Computed values

Compound, Space group, Case, Method, Remark, Result
"(Zn, Si) co-doped layered hexagonal GaN with 16.7% Zn and 16.7% Si on the cation sites, layers held flat", -, "clamped to the wurtzite phase's (0001) plane at -2% biaxial strain, one quasi-random Ga32Zn8Si8N48 cell", r2SCAN+rVV10, -, effective coordination number (ECN) of Ga 3.1; mean bond length around Ga 1.834 Å; effective coordination number (ECN) of Zn 3.0; mean bond length around Zn 1.888 Å; effective coordination number (ECN) of Si 3.6; mean bond length around Si 1.718 Å
Ga-Zn-O in the amorphous phase (Ga:Zn at. ratio 5:1), -, "O atom (bonded to 2 Ga and 1 Zn at 1.82 to 2.04 Å), defect-free, quenched sample 7", HSE06 on r2SCAN geometries, such values missed their lab check; a learned potential made the glass, C_Q(¹⁷O) 6.16 MHz
"gadolinium-doped ZrO2, monoclinic P21/c polymorph, 12.5% cation-site substitution, 3.12% of O sites vacant as compensation", -, "clamped to the polar phase's (111) plane at +2% biaxial strain, in its own lowest orientation, one quasi-random Zr28Gd4O62 cell", r2SCAN+rVV10, not checked against measurements; the polar phase is strongly distorted; a more distorted form of the stress-free polar phase is lower, energy relative to the polar orthorhombic Pca2_1 film -7.7 meV per formula unit
alpha-Al2O3, -, "(Hf_Al–Hf_Al) defect complex, charge -2, atom: Hf with 6 O at 2.02 to 2.27 Å, part of the defect", PBEsol ΔSCF on r2SCAN geometries, "such values missed their lab check, which had only other elements; the frozen core may make Hf's shifts 10 to 20% too large; less sure, as charge may have moved towards the hole", Hf 4f core-level shift with respect to Hf_Al in the +1 charge state -4.30 eV
amorphous oxide with a metal composition of In:Ga:Zn = 5:1:3, -, "O atom (bonded to 4 In; 3.31 Å from the defect) at an O vacancy with one H 3.8 Å away (charge -1; as H on metal; the missing O was bonded to 1 Ga and 2 Zn; the metals nearest to the vacant site are In at 1.6 Å, In at 1.8 Å, Zn at 1.9 Å, Zn at 3.5 Å and In at 3.6 Å)", r2SCAN, "such values missed their lab check; a learned potential made the glass; it may ionize in a larger cell; metals trap two of the electrons, and in HSE06 such forms are almost never as stable as charge +1", C_Q(¹⁷O) 2.76 MHz; EFG asymmetry parameter η 0.47
carbon-doped oxide (SiCOH) with one CH3 for every three Si (amorphous Si30C10O55H30 model), -, "reaction Si-O + H2S → Si-SH + H-O of one molecule with one Si-O bond, at one 1.62 Å bond picked as typical, with the attacked Si bonded to 4 O, and the leaving O to 2 Si at an angle of 136° to the bond", PBE0-D3(BJ) on r2SCAN+rVV10 geometries, the glass is a bond-switching model; the highest of 2 saddles, computed zone-centre energy gap of the cell at the reaction's saddle point 6.59 eV
the aqueous cleavage of the Zr-O bond of Zr(OH)F2-OZr(OH)3 (a cluster model of ZrO2) by H2O2 (keeping its O-O bond), -, "3 further explicit waters, etchant at 1 mol/L, a path on which the metal first binds the new group", ωB97M-V/C-PCM//B3LYP-D4, "this method missed its lab check; the change with temperature is unreliable; the metal has fewer neighbors than in many solids, so may react far more easily than its film; the metal may hold too few waters; ωB97M-V's barriers on metals are below measured ones; forms with a further bridge, which can be much lower, were left out", decadic logarithm of the Eyring–Polanyi rate per bond in s⁻¹ at 80 °C with etchant at 1 mol dm⁻³ 1.0
"near-interfacial V_O in an amorphous Hf0.5Zr0.5O2/SiO2 bilayer, both layers amorphous", -, "5.4 Å into the amorphous SiO2 from interface 1, total charge 0, reaction: Si-Si + H2 → Si-H + H-Si", r2SCAN, one path at one site in one model; the products have a lower arrangement; not checked against measurements, ΔEFS vs. neutral site + H2(g) 1.51 eV
bare GaAs(110), -, "C atom (bonded to 3 H and N; one of 8 alike) of intact adsorbed Hf(NMe2)4, coverage 0.74 per nm²", r2SCAN ΔSCF on r2SCAN+rVV10 geometries, not checked against measurements, "core-level shift of C 1s, referenced to C bonded to 3 H and N in isolated Hf(NMe2)4, mean of 8 such atoms -0.15 eV; initial-state part of the C 1s shift relative to C bonded to 3 H and N in gaseous Hf(NMe2)4, a mean over 8 such atoms 1.29 eV; relaxation part of the C 1s core-level binding-energy shift relative to C with 3 H and N neighbors in isolated gas-phase tetrakis(dimethylamino)hafnium, averaged over 8 such atoms -1.44 eV"
AlTi2C, No. 194, "Re diffusion by exchange with a vacancy, on Al's site, paired with a vacancy of Al", optB86b-vdW on r2SCAN geometries, not checked against measurements, solute–vacancy binding energy (positive = attractive) 0.18 eV
AlN, -, "(Sc_Al–Be_Al) defect complex, charge 0, spin 1/2, about C1 symmetry, nucleus: Al with 4 N at 1.87 to 1.90 Å, 1.88 Å from the atom with the most spin, the lower in isotropic coupling's size of 2 such", DD-PBE0 on HSE06 geometries, the isotropic part lacks core polarization, a_iso(²⁷Al) -27.4 MHz; ²⁷Al anisotropic hyperfine constant b (A∥ = a + 2b) 1.08 MHz
α-cristobalite SiO2(101) with a single-silanol density of 4.9 nm⁻², -, "band of the Hf-O stretch of OH bonded to Hf (one mode per cell) at the reacting site after the step O-Hf(C5H5)(NMe2)(OH)* + H2O → O-Hf(C5H5)(OH)2* + HNMe2 (earlier: HfCp(NMe2)3 binds at O-H and loses NMe2 as HNMe2, then H2O replaces the grafted group's NMe2 with OH, releasing HNMe2), 1.6 nm² cell", PBEsol, "not checked against measurements; the product may have lower forms; less sure, as it couples to atoms that were held", IIR per cell (E ⊥ surface) 3.1 km/mol
monoclinic Ga2O3, -, "(Zn_Ga–Mg_Ga) defect complex, charge 0, spin 1, on the Ga site with 4 O at a mean 1.84 Å and the Ga site with 6 O at a mean 2.00 Å, about C1 symmetry, nucleus: O with 1 Ga at 1.89 Å, 1 Zn at 1.98 Å and 1 Mg at 2.07 Å, with the most spin", HSE06, the ground state is unsure, ¹⁷O isotropic hyperfine coupling constant -29.7 MHz; anisotropic part b of the ¹⁷O hyperfine interaction (A∥ = a_iso + 2b) -61.0 MHz; quadrupolar coupling constant χ of oxygen-17 -11.9 MHz; EFG asymmetry parameter η 0.26; net spin within the atom's Voronoi cell 0.795 electrons; PAW-sphere s spin population of the atom 0.013 electrons
Si, -, "(Ni_i–Sn_Si) defect complex, net spin 1 μB at charge +1 and 0 μB at charge 0", r2SCAN, "the pair isn't bound at some charges; one charge would lose its carrier to a band; depends on the cell's size; such barriers missed their lab check, and real ones can be far lower", "hole capture barrier Eb (classical, CCD, initial charge state q = 0) 0.06 eV; Marcus activation energy for hole capture by the defect in charge state 0 0.06 eV"
"step SiH2Cl2* → SiH2Cl* + Cl* on Cl-precovered CsCl-type RuSi(110) (Ru/Si termination, 7.2 Cl nm⁻²)", -, 0.97 nm² cell, r2SCAN+rVV10//rev-vdW-DF2, "not checked against measurements; the layer rearranges into a higher form than its reference, and a lower one may exist", reaction energy for separately adsorbed reactants and products 0.19 eV
In-Ga-O in the amorphous phase (In:Ga at. ratio 1:2), -, "O atom (bonded to 3 Ga; 3.08 Å from the defect) at an O vacancy (charge +2; the missing O was bonded to 1 In and 2 Ga; nearest metals In at 2.4 Å, Ga at 2.5 Å, Ga at 2.6 Å, Ga at 2.8 Å and Ga at 3.2 Å)", HSE06 on r2SCAN geometries, such values missed their lab check; a learned potential made the glass; includes a lasting rearrangement of the glass, C_Q(¹⁷O) 5.95 MHz
C, No. 227, "Hf_C, charge -1, spin 1/2, about D2d symmetry, nucleus: Hf with 12 C at 1.92 to 2.60 Å, part of the defect and with the most spin", r2SCAN on HSE06 geometries, "hardly checked against measurements for such a metal; the orbital term is left out, and may be large; the isotropic part lacks core polarization", isotropic hyperfine coupling constant of ¹⁷⁷Hf -23.8 MHz; ¹⁷⁷Hf anisotropic hyperfine parameter b (A∥ = a + 2b) -5.48 MHz
single Zn adatom on monolayer WS2, -, -, rev-vdW-DF2, the same calculation in r2SCAN+rVV10 missed its lab check on metal adatoms, "adatom adsorption energy, E_ads = E(slab+atom) − E(slab) − E(atom) -0.150 eV"
"aqueous cleavage of the Si-O bond of Si-OH at a corner of the cage Si4O6, whose other corners bear H (a cluster model of SiO2) by HF", -, "3 further explicit waters, etchant at 1 mol/L, associative path", r2SCAN-D4/SMD//B3LYP-D4, this method missed its lab check, Gibbs energy ΔG of the post-reactive complex relative to the reactants at infinite separation (25 °C) 28.1 kJ mol⁻¹
oxidative addition PtCl2(CO)(g) + HF(g) → PtHCl2F(CO)(g), -, -, ωB97X-D3(BJ), "a species has a lower, rearranged form", Hirshfeld charge at the Pt center of the product 0.56 e
tetragonal MgF2, -, Au_Mg, HSE06, a further charge may be stable; the carriers may be the host's own; a charge may not be stable, upper limit of the stable charge-state range 2 e
amorphous oxide with a metal composition of In:Ga:Zn = 4:1:1, -, "Ga atom (with a share of the trapped electrons; neighbours O at 1.82, 1.84 and 1.95 Å; nearest metal In at 2.60 Å; 1.47 Å from the defect) at an O vacancy with one H 3.2 Å away (charge -1; as H on metal; the missing O was bonded to 2 In, 1 Ga and 1 Zn; the metals nearest to the vacant site are Ga at 1.5 Å, In at 1.9 Å, In at 2.1 Å, Ga at 3.7 Å and In at 3.8 Å)", r2SCAN ΔSCF, "not checked against measurements; a learned potential made the glass; it may ionize in a larger cell; metals trap two of the electrons, and in HSE06 such forms are almost never as stable as charge +1; includes a lasting rearrangement of the glass; without the cell's charged background, about 0.2 eV higher per unit of positive charge", ΔBE(Ga 2p) relative to the Ga mean in the defect-free film -0.43 eV
the reaction SiH3SiH* → SiH3* + SiH* on Sc/Si-terminated ScSi(010) (axes c < a < b), -, -, RPBE//rev-vdW-DF2, the saddle has no imaginary mode on a rigid slab, activation energy from the adsorbed reactant 0.37 eV
Ge, -, "(C_Ge–C_Ge) defect complex, net spin 0 μB at charge -2 and 1 μB at charge -3, in a metastable form at charge -2", r2SCAN, "a lower electronic state was found; the pair isn't bound at some charges; such barriers missed their lab check, and real ones can be far lower", "ΔEb for electron capture, q = -2 (classical, from potential energy curves along the configuration coordinate) 0.02 eV; Marcus activation energy for electron capture by the defect in charge state -2 0.02 eV"
Re, No. 194, "O_i migration, in the fastest direction, along [001], under 1 bar of O2, as if the solution stayed dilute and no compound formed", RPBE + harmonic transition-state theory on rescaled r2SCAN geometries and vibrations, the same calculation in r2SCAN missed its lab check on diffusivities; reaching this path from the most stable site may cost more, log₁₀[Φ/(atoms m⁻¹ s⁻¹)] at 100 °C -5.1; log₁₀[Φ/(atoms m⁻¹ s⁻¹)] at 400 °C 5.0; log₁₀[Φ/(atoms m⁻¹ s⁻¹)] at 800 °C 9.7
the aqueous equilibrium [Pb(C6H5O2)(H2O)2]⁺ ⇌ [Pb(C6H4O2)(H2O)2] + H⁺, -, "ligand, in any protonation state: catecholate", ωB97M-V/C-PCM//B3LYP-D4 with no outer waters and a literature proton hydration energy, the same calculation in ωB97M-V/SMD missed its lab check, acid ionization constant (pK_a) at 25 °C -0.4
rutile TiO2 supercell (16 formula units) containing 2 interstitial H plus 1 Pb substituting for Ti, -, "lowest arrangement found, stress-free, space group P1, the ideal rutile cell's axes a ≤ b", r2SCAN+rVV10, not checked against measurements; the rutile cell can't hold a distortion that may lower it, unit cell parameter a 4.583 Å; unit-cell dimension b 4.720 Å; unit-cell edge length c 3.010 Å; V/Z 32.55 Å³; largest departure of a unit-cell angle from 90° 1.7 deg
"Ru(0001), with a quarter layer of O in hcp hollows (2×2)", -, "surface Ru atom (bonded to O and 9 Ru, and to S of the adsorbate; 1.1 Å below the adsorbate-free surface's top heavy atom; one of 3 alike) beside adsorbed atomic S, coverage 0.99 per nm²", RPBE ΔSCF on r2SCAN+rVV10 geometries, -, "Ru 3d5/2 binding energy (referenced to the Fermi level, calibrated to one measured line) 280.20 eV; Ru 3d5/2 CLS relative to the substrate component 0.20 eV"
P segregant at the Σ11 (113)[1-10] STGB in fcc Ag, -, one solute atom per 0.70 nm², PBEsol, the same calculation in r2SCAN missed its lab check, "lowest segregation energy, referenced to a substitutional site in bulk Ag (negative values favour segregation) -0.13 eV"
AlRu, No. 221, "(110) cleavage with Al replacing Ru atoms at the fracture plane, 1.99 Al per nm² or 1 per 4 primitive cells of the plane, neutral cell, cut between atomic planes 2.11 Å apart, with Ru and Al outermost on both sides", RPBE on rescaled r2SCAN geometries, not checked against measurements; may be of another magnetic state, "change in unrelaxed cleavage energy per Al atom with respect to the pristine crystal -0.74 eV; rigid-block cohesive strength estimated at the separation of maximum traction in r2SCAN 28.4 GPa; peak traction change Δσ_max/σ_max,0 relative to the pure crystal (estimated at the r²SCAN peak opening) -5.5 %"
SiO2 on Si0.75Ge0.25(001) strained to Si, -, "Si dangling bond (backed by two Si and one Ge, a centre of the Pb family) near the interface, 0.9 Å into the Si0.75Ge0.25 from interface 1, total charge 0, reaction: Si• + H2S → Si-SH + H", HSE06 + transition-state theory with a kT/h prefactor, "one path at one site in one model; the bonds that change differ from those named; the released atom ends up bonded, not free; an end point may not be fully relaxed; not checked against measurements", log10(kf/s⁻¹) with zero-point energy correction at 125 °C 8.8; log10(kf/s⁻¹) with zero-point energy correction at 400 °C 10.7; log10(k_rev/s⁻¹) with zero-point energy correction at 125 °C 3.2; log10(k_rev/s⁻¹) with zero-point energy correction at 400 °C 7.4
gaseous ZrCp(OH), -, name: (cyclopentadienyl)(hydroxo)zirconium, binary-encounter-Bethe (BEB) theory on G0W0 levels//ωB97X-D3(BJ), not checked against measurements, total electron ionization cross section at 8 eV 1.02 Å²; total electron ionization cross section at 10 eV 2.20 Å²; total electron ionization cross section at 12 eV 3.63 Å²; total electron ionization cross section at 15 eV 6.15 Å²; total electron ionization cross section at 20 eV 10.3 Å²; total electron ionization cross section at 30 eV 15.8 Å²